compound; functional; remark; result
Fd-3m Bi2Ru2O7(100) on Fm-3m SrTe(100); r²SCAN+rVV10; -; "shortest nearest-neighbour distance across the interface 2.36 Å; interface dipole barrier 0.18 eV"
Pm-3m RuAl(100) on F-43m InSb(100); r²SCAN+rVV10; this method failed a lab check: work of separation; work of separation 3.56 J/m^2
Zn2PN3(100) [Cmc2_1] with a TiSi2(010) [Fddd] overlayer; r²SCAN+rVV10; -; "shortest nearest-neighbour distance across the interface 1.82 Å; interface dipole barrier 0.89 eV"
P63/mmc Tm(10-11) on Fm-3m CaF2(111); r²SCAN+rVV10; this method failed a lab check: work of separation; work of separation 0.89 J/m^2
Y5Si3 contact on Si(111), with segregated As; DFT-r2SCAN; -; interfacial energy -0.21 J/m^2
CuS on ZnO(000-1); DFT-r2SCAN; -; interfacial energy 1.22 J/m^2
MgI2(0001) [P-3m1] with a PtSb(10-10) [P6_3/mmc] overlayer; r²SCAN+rVV10; -; "shortest nearest-neighbour distance across the interface 3.74 Å; interface dipole barrier 0.26 eV"
CeO2(110) [Fm-3m] with a Cr3C2(001) [Pnma] overlayer; r²SCAN+rVV10; this method failed a lab check: work of separation; work of separation 2.76 J/m^2